Calculated properties

[r2SCAN meta-GGA] InGaZnO4 (amorphous, low density, 4.75 g/cm³), O atom (bonded to 3 In; 3.07 Å from the defect) at interstitial H (charge -1; as H on metal; nearest metals Ga at 1.5 Å, In at 3.0 Å, Ga at 3.2 Å, Ga at 3.4 Å and Ga at 3.5 Å) (remark: not checked against measurements; a learned potential made the glass; usually not the lowest form at this charge; without the cell's charged background, about 0.2 eV higher per unit of positive charge; with the core hole its sign may differ): initial-state O 1s binding-energy shift (relative to its element's mean in the defect-free film) = -0.38 eV, initial-state O 1s binding-energy shift (relative to the same atom without the defect) = 0.03 eV